With rigid-ion Morse (force field), we obtain for MgZnO₂ (space group Pmc2₁) (+1.6% uniaxial strain along [100], other dimensions held) a wavenumber of the lowest-lying optical phonon at the Brillouin zone centre (negative if imaginary) of 101.3 cm-1.